crystal, symmetry, method, elastic tensor component C44 [GPa], ν_VRH, v_L (polycrystal) [km s⁻¹], isotropic aggregate V_S [km s⁻¹], Debye temperature Θ_D from the average sound velocity [K]
CaMg3, P6_3/mmc, PET-OMAD-S (machine-learned potential), 13.24, 0.299, 5.142, 2.755, 309.2